1. SiPb in P6₃mc, #186: GGA-PBE (remark: doubtful) density of states within about 0.2 eV of the Fermi energy 0.079 states/eV per atom
2. ordered TiSi₀.₅Ge₀.₅ in P6̄m2, #187, (112̄0)-oriented surface, 3.5 Å film: GGA-PBEsol (remark: doubtful) density of states within about 0.2 eV of the Fermi energy 0.465 states/eV per atom
3. ScBi2FeO6 in R3: DFT-LDA largest on-site spin moment 4.079 μB
4. B32 LiCd: GGA-PBE a 6.737 Å, ρ_calc 5.185 g/cc, mean distance to the closest neighbouring atom 2.917 Å, minimum interatomic distance 2.917 Å; vs expt.: a = 6.703 Å (cubic)
5. BaSrHf2O6 in Amm2: GGA-PBEsol bulk elastic modulus 157 GPa
6. VCoSi in Pnma, #62, (100)-oriented surface, 8.8 Å film: RPBE density of states within about 0.2 eV of the Fermi energy 0.774 states/eV per atom
7. Ta₃GeSi₅, slab model of the (001) surface, about 13 Å thick ({0001} on the underlying hexagonal axes), with Ga for the outermost Si: GGA-PBE workfunction 4.07 eV
8. WMoSTe₃ in P3m1, #156, V(Mo)[0], 24-atom cell: r2SCAN+rVV10 calculated energy of the lowest unoccupied state relative to the highest occupied state 0.000 eV
9. LuInScAlO₆ in R3, #146: BLYP CBM effective mass 0.44 m_0
10. ordered AlP₀.₈As₀.₂ in R3m, #160: PET-OMat-S (machine-learned potential) lowest optical phonon frequency at Γ (imaginary shown as negative) 61.53 cm⁻¹
11. ZrMoSe₂Te₂ in Pm, #6, Se(Te)[0] (3-fold site), 24-atom cell: r2SCAN+rVV10 average outward displacement of the defect's nearest neighbors -0.005 Å, maximum atomic displacement in the host lattice 0.215 Å
12. ordered Sn₀.₅Si₀.₅ in F4̄3m, #216: PET-MAD-S 1.6 (machine-learned potential) atomic volume 27.4 Å³/atom
13. HfSnS₂Se₂ in Pm, #6, 2D sheet, 1 layer: HSE06 hybrid DFT (remark: doubtful: the step to a band edge, which was taken from another method's bands, may not hold here) calculated direct band gap 1.250 eV
14. TaNbW₂Si₈ in Cmm2, #35: GGA-PBEsol a 4.576 Å, b 7.973 Å, lattice parameter c 9.136 Å, ρ_calc 8.630 g/cc, mean distance to the closest neighbouring atom 2.630 Å, minimum interatomic distance 2.614 Å
15. monoclinic HfO₂, (010)-oriented surface, 10.4 Å film: DFT-LDA γ_surf 3.13 J/m²
16. half-Heusler ScAuSn, (110)-oriented surface, 11.5 Å film: HSE06 hybrid DFT calculated band gap 0.00 eV